First-principles data

Formula; Space group; Case; Method; net magnetization [μB per atom]
MoCoPt2; Pmm2; FM configuration; GGA-PBEsol; 0.5